## hexagonal La2O3, Sc_La center, 1 in 18
r²SCAN results
lattice parameter a: 3.913 angstrom
unit-cell parameter c: 6.152 angstrom
mean dopant-site bond length (CN = 7): 2.556 angstrom
volumetric strain based on volume per atom: -0.730 %

## Ta2W2S7Te (P1), neutral V_W center (6-fold site), 24-atom cell
optB88-vdW results
remark: doubtful: the cell, or its vacuum, may be too small for this result
mean density of states in a window of roughly ±0.4 eV centred on E_F: 0.359 states/eV per atom

## Ti3Mo2Zn, (101) film, about 9 Å thick ({310} on the underlying cubic axes)
HSE06 results
work function Φ: 3.27 eV

## ZrNbMn4 (P-3m1)
GGA-PBEsol results
bulk modulus: 223 GPa

## Mo2SSe2Te, Br_S center in a sheet, 25% Br
HSE12s results
remark: doubtful: the k-mesh, or the interpolation on it, may be too coarse
E_vac − E_CBM: 3.67 eV

## In5AlP4As2 (Pm), Se_P center (site 3 of 4), 1 in 16
GGA-PBEsol results
calculated widest gap in the density of states around E_F: 0.410 eV
calculated HOMO-LUMO gap: 0.000 eV

## tetragonal ZnV2O4, Ru_V center, 1 in 8
r²SCAN results
mean density of states in a window of roughly ±0.4 eV centred on E_F: 0.326 states/eV per atom
spin polarization P close to the Fermi level: 11.17 %
net spin magnetisation per cell: 1.149 Bohr magnetons
largest atomic spin magnetic moment: 1.610 Bohr magnetons

## Hf3TiS8 (R-3m), free-standing 2D crystal, 3 layers
rVV10 results
cleaving energy: 0.40 J/m^2

## (100) Nb6MoCr surface (I4/mmm), 9.0 Å film
HSE06 results
remark: doubtful: it includes the strain energy of another functional's geometry
E_surf: 2.45 J/m^2

## Ca3SnSe4 (P4/mmm)
GGA-PBEsol results
E_form: -1.64 eV/atom

## Ca2Li8As3P (Pm)
r²SCAN results
E_form: -1.00 eV/atom

## K2BaTa3O9 (P-3m1), Nb_Ta center (site 2 of 2), 1 in 6
r²SCAN results
substitutional energy: 0.44 eV

## Pd4Bi3 (I4/mmm)
MACE-MPA-0 (machine-learned potential) results
bulk modulus: 93 GPa

## Mg2Zr2Cd (I4/mmm)
r²SCAN results
mean density of states in a window of roughly ±0.4 eV centred on E_F: 0.825 states/eV per atom

## (100) CaNi2Ga2 surface (P4/nmm), 8.2 Å film
HISS results
remark: doubtful: it includes the strain energy of another functional's geometry
E_surf: 1.21 J/m^2

## Ag2CuSnSe4 (I-4)
r²SCAN results
mean density of states in a window of roughly ±0.4 eV centred on E_F: 0.545 states/eV per atom

## TiPt9Cu2 (P4/mmm), neutral V_Pt center (site 3 of 4), 48-atom cell
GGA-PBEsol results
mean density of states in a window of roughly ±0.4 eV centred on E_F: 0.878 states/eV per atom

## (100) MgIrZn2 surface (I4/mmm), 3.8 Å film
HSE06 results
remark: doubtful
work function Φ: 3.11 eV

## (010) CaH2F4 surface (Fddd), 10.1 Å film
HSE06 results
calculated band gap: 9.19 eV

## WAl5 (P6_322)
r2SCAN-L results
mean density of states in a window of roughly ±0.4 eV centred on E_F: 0.187 states/eV per atom

## BaAuIn2Si (Fmm2)
GGA-PBEsol results
mean atomic volume: 24.5 Å^3/atom

## In3Ga2AlSb6 (P-4m2), Cd_Ga center, 1 in 4
HSE06 results
calculated widest gap in the density of states around E_F: 0.358 eV
calculated HOMO-LUMO gap: 0.000 eV

## Rb2NiSb2, (100) film, about 7 Å thick (on the ordered crystal's own axes), with P for the outermost Sb
HSE06 results
E_vac − E_CBM: 0.86 eV

## montebrasite (LiHAlPO5), Si_Al center (site 1 of 2), 1 in 4
HSE06 results
lattice parameter a: 5.061 angstrom
length of lattice vector b: 5.220 angstrom
unit-cell parameter c: 7.119 angstrom
mean dopant-site bond length (CN = 6): 1.975 angstrom
volumetric strain based on volume per atom: 1.926 %